Calculated properties

Within r2SCAN+rVV10, Mg12Sc12KB42 (P-62m, hexagonal) is found to have a net spin moment of 0.00 μ_B/atom. CoCr2B2 (Cmmm, orthorhombic) was studied in DFT-r2SCAN, where its net spin moment equals 0.89 μ_B/atom. Within DFT-r2SCAN, Zn8Ni26N9 (Amm2, orthorhombic) is found to have a net spin moment of 0.00 μ_B/atom. CaNi8Zn14 (C2/m) was studied in DFT-r2SCAN, where its net spin moment equals 0.00 μ_B/atom. Within DFT-r2SCAN, NiAl7 (Fm-3m) is found to have a net spin moment of 0.00 μ_B/atom. Within r2SCAN+rVV10, ordered Mg0.5Zn0.5As (Pca2_1, orthorhombic) is found to have a net spin moment of 0.00 μ_B/atom. AgCu5Ba3Li (P2_1/m, monoclinic) was studied in DFT-r2SCAN, where its net spin moment equals 0.00 μ_B/atom. Within r2SCANh, GaCuSeS (I2_12_12_1, orthorhombic) is found to have a net spin moment of 0.00 μ_B/atom. La2WO6 (P212121) was studied in r2SCAN+U, where its net spin moment equals 0.00 μ_B/atom. HfMo7N12 (Cm) was studied in DFT-r2SCAN, where its net spin moment equals 0.00 μ_B/atom. Hf3Zr3W4N6S8Br4F2 (P3) was studied in DFT-r2SCAN, where its net spin moment equals 0.00 μ_B/atom. ordered Hf0.5Ti0.5O2 (C2/c, monoclinic) was studied in DFT-r2SCAN, where its net spin moment equals 0.00 μ_B/atom. Zn18InZr20N40 (P1) was studied in DFT-r2SCAN, where its net spin moment equals 0.00 μ_B/atom. Within DFT-HSE06, HfCe3Ba4O12 (R-3c, rhombohedral) is found to have a net spin moment of 0.00 μ_B/atom. Al6Cd4O13 (R-3, rhombohedral) was studied in DFT-r2SCAN, where its net spin moment equals 0.00 μ_B/atom. Within DFT-r2SCAN, Hf6BaCsN9 (P1, triclinic) is found to have a net spin moment of 0.00 μ_B/atom. ordered GaSb0.5P0.5 (Pna2_1, orthorhombic) was studied in r2SCAN+rVV10, where its net spin moment equals 0.00 μ_B/atom. PdMn3Ge4 (R3, rhombohedral) was studied in DFT-r2SCAN (remark: the magnetic order is undecided), where its net spin moment equals 0.00 μ_B/atom. Ti4Ba7O15 (I4/mmm, tetragonal) was studied in r2SCAN+rVV10, where its net spin moment equals 0.00 μ_B/atom. Within DFT-HSE06, thortveitite-type Mg2As2O7 (C2/m, monoclinic) is found to have a net spin moment of 0.00 μ_B/atom. TaSc2C2Br (R-3m, rhombohedral) was studied in DFT-r2SCAN, where its net spin moment equals 0.00 μ_B/atom. Within DFT-r2SCAN, V3Nb4C6 (R3, rhombohedral) is found to have a net spin moment of 0.00 μ_B/atom. Within DFT-r2SCAN, HfSc2C2I (P6_3/mmc, hexagonal) is found to have a net spin moment of 0.00 μ_B/atom. Al2RhMn (I4/mmm, tetragonal) was studied in DFT-r2SCAN, where its net spin moment equals 0.00 μ_B/atom. MgPd5Te (P4/mmm) was studied in DFT-PBEsol, where its net spin moment equals 0.00 μ_B/atom. MnCoO2 (Pna2_1, orthorhombic) was studied in r2SCAN+U, where its net spin moment equals 0.50 μ_B/atom. andalusite (Al2SiO5) was studied in DFT-r2SCAN, where its net spin moment equals 0.00 μ_B/atom. Within r2SCAN+U, paramelaconite (Cu4O3) is found to have a net spin moment of 0.00 μ_B/atom. Within r2SCAN+rVV10, PdSeS (P2_1/c, monoclinic) is found to have a net spin moment of 0.00 μ_B/atom. SnZn13Bi2O8F24 (P2/m, monoclinic) was studied in r2SCAN+rVV10, where its net spin moment equals 0.00 μ_B/atom. Tm2YSiO5N (Cc) was studied in DFT-r2SCAN (remark: 4f moments left out), where its net spin moment equals 0.00 μ_B/atom. Ga5Hf14Sc2C10Br (P-6m2, hexagonal) was studied in DFT-r2SCAN, where its net spin moment equals 0.00 μ_B/atom.